| formula | symmetry | theory | result |
|---|---|---|---|
| Ag₂Ba₃Ge₃ | Cmcm, No. 63 | DFT-r2SCAN | N_5d(EF) of Ba in states/(eV·Ba atom) 0.49; N_4d(EF) of Ag in states/(eV·Ag atom) 0.078; N_4s(EF) of Ge in states/(eV·Ge atom) 0.013; N_4p(EF) of Ge in states/(eV·Ge atom) 0.86 |
| Os₃U | Pm-3m, No. 221 | DFT-r2SCAN | N_6d(EF) of U in states/(eV·U atom) 0.27; N_5f(EF) of U in states/(eV·U atom) 0.67; N_5d(EF) of Os in states/(eV·Os atom) 0.48 |
| Ni₂P | Pnma, No. 62 | DFT-r2SCAN | N_3d(EF) of Ni in states/(eV·Ni atom) 0.69; N_3p(EF) of P in states/(eV·P atom) 0.39 |
| Te₆TiV₂ | C2/m, No. 12 | r²SCAN+rVV10 | N_3d(EF) of Ti in states/(eV·Ti atom) 0.38; N_3d(EF) of V in states/(eV·V atom) 0.86; N_5s(EF) of Te in states/(eV·Te atom) 0.010; N_5p(EF) of Te in states/(eV·Te atom) 0.29 |
| Sc2Mg3Zr3 | Amm2 | DFT-r2SCAN | N_3d(EF) of Sc in states/(eV·Sc atom) 0.74; N_4d(EF) of Zr in states/(eV·Zr atom) 0.91 |
| Cu3Ga7 | Im-3m | DFT-r2SCAN | N_3d(EF) of Cu in states/(eV·Cu atom) 0.093; N_4s(EF) of Ga in states/(eV·Ga atom) 0.099; N_4p(EF) of Ga in states/(eV·Ga atom) 0.22 |
| CaLa₂Te₄Y | P2/m, No. 10 | r²SCAN+rVV10 | N_3d(EF) of Ca in states/(eV·Ca atom) 0.25; N_5d(EF) of La in states/(eV·La atom) 1.08; N_4f(EF) of La in states/(eV·La atom) 0.20; N_4d(EF) of Y in states/(eV·Y atom) 0.82; N_5s(EF) of Te in states/(eV·Te atom) 0.004; N_5p(EF) of Te in states/(eV·Te atom) 0.071 |
| Ge₅Rh₃Sm₂ | Ibam, No. 72 | DFT-r2SCAN | N_5d(EF) of Sm in states/(eV·Sm atom) 0.50; N_4d(EF) of Rh in states/(eV·Rh atom) 0.51; N_4s(EF) of Ge in states/(eV·Ge atom) 0.037; N_4p(EF) of Ge in states/(eV·Ge atom) 0.27 |